Simulation summary

At the DFT (r2SCAN) level, Al$_{2}$MnB (Pmmm, No. 47) shows a volume of 12.0 Å³/atom.